First-principles data

Q: What does PBEsol give for Rb4HCl3 [P4/mmm, #123] (-1.5% (100) biaxial strain, out-of-plane dimension fixed)?
A: The strain energy is 2.277 meV/atom and the mean in-plane stress σ∥ (positive = tensile) is -0.599 GPa.

Q: What does PET-OMAD-S (machine-learned potential) give for HgZn2SeTe2 [P3m1, #156] (+1.5% equibiaxial strain in (10-10))?
A: The strain energy is 3.244 meV/atom and the mean in-plane stress σ∥ (positive = tensile) is 1.200 GPa.

Q: What does PBE give for KO3Br [R3m] (+2.4% uniaxial strain along [1-100])?
A: The strain energy is 0.710 meV/atom and the uniaxial tensile stress (negative in compression) is 0.611 GPa.

Task: estimate the PBE+D3(BJ) result for Bi2Sb4SeTe8 [Cm, #8] (+3% equibiaxial strain in (100)).
Answer: strain energy 8.463 meV/atom and mean in-plane stress σ∥ (positive = tensile) 1.315 GPa

Task: estimate the MACE-MPA-0 (machine-learned potential) result for In6PAs5 [Cm, #8] (-1.5% equibiaxial strain in (100)).
Answer: strain energy 2.395 meV/atom and mean in-plane stress σ∥ (positive = tensile) -0.887 GPa

Q: What does GFN1-xTB (tight binding) give for GaAl2As3 (gallium aluminum arsenide) [P3m1, #156] (-0.8% uniaxial deformation along [1-100])?
A: The strain energy is 0.356 meV/atom and the uniaxial tensile stress (negative in compression) is -0.626 GPa.

Q: What does PET-MAD-S 1.6+D3(BJ) (machine-learned potential) give for 1T-HfSe2 (+0.8% uniaxial deformation along [11-20])?
A: The strain energy is 0.517 meV/atom and the uniaxial tensile stress (negative in compression) is 0.839 GPa.

Q: What does r2SCAN give for rhombohedral Sb [R-3m] (-2.4% biaxial strain in the (0001) plane)?
A: The strain energy is 10.54 meV/atom and the mean in-plane stress σ∥ (positive = tensile) is -1.994 GPa.

Task: estimate the rev-vdW-DF2 result for Mo2SSe2Te [Pm, #6] (-1% uniaxial deformation along [010]).
Answer: strain energy 1.141 meV/atom and uniaxial tensile stress (negative in compression) -1.669 GPa

Q: What does PET-MAD-S 1.6+D3(BJ) (machine-learned potential) give for TiSn2S4Se2 [P3m1, #156] (shear strain of +2.25% between the [1-100] and [0001] directions)?
A: The strain energy is 0.354 meV/atom and the shear component of the stress tensor is 0.236 GPa.

Q: What does PET-OMat-S (machine-learned potential) give for Mn6PtNiN2 (manganese platinum nickel nitride) [P4/mmm, #123] (+2.4% (001) biaxial strain, out-of-plane dimension fixed)?
A: The strain energy is 10.91 meV/atom and the mean in-plane stress σ∥ (positive = tensile) is 6.283 GPa.

Task: estimate the CHGNet 0.3.0 (machine-learned potential) result for Ca2NI [R-3m, #166] (-3% uniaxial deformation along [11-20]).
Answer: strain energy 5.442 meV/atom and uniaxial tensile stress (negative in compression) -2.604 GPa

Q: What does PET-OMat-S (machine-learned potential) give for ZnSnO3 (zinc tin oxide) [C2/m, #12] (+1.5% uniaxial deformation along [001])?
A: The strain energy is 1.064 meV/atom and the uniaxial tensile stress (negative in compression) is 1.813 GPa.

Task: estimate the SevenNet-0 (machine-learned potential) result for the Co-Pd-Ni compound Co5PdNi4 [P3m1, #156] (-1.5% equibiaxial strain in (0001)).
Answer: strain energy 6.391 meV/atom and mean in-plane stress σ∥ (positive = tensile) -6.046 GPa

Q: What does LAK give for the W-Mo compound WMo [Cmmm, #65] (-1.5% equibiaxial strain in (010)) (remark: doubtful)?
A: The strain energy is 11.72 meV/atom.

Task: estimate the PET-MAD-S 1.6+D3(BJ) (machine-learned potential) result for Cd4HgS5 (cadmium mercury sulfide) [Imm2, #44] (+2% equibiaxial strain in (001)).
Answer: strain energy 2.008 meV/atom and mean in-plane stress σ∥ (positive = tensile) 0.636 GPa